initially clean Cu(111) surface with F at a coverage of 1.5 × 10¹⁴ cm⁻², recoil ejection of F from the surface, single recoil event of 4.365 eV, outermost F knocked outward at 0° to the surface normal, 3 F-Cu bonds to the substrate, 0.66 nm² supercell at 0 K by r²SCAN molecular dynamics (remark: may be off, as the trajectory didn't conserve energy well; the fragment may still share charge with the slab where its flight was stopped) => atomic-sphere magnetic moment of the F at t = 8.25 fs 0.00 Bohr magnetons, atomic-sphere magnetic moment of the F at t = 17.72 fs 0.00 Bohr magnetons, atomic-sphere magnetic moment of the F at t = 27.1 fs 0.00 Bohr magnetons, atomic-sphere magnetic moment of the F at t = 40.57 fs 0.41 Bohr magnetons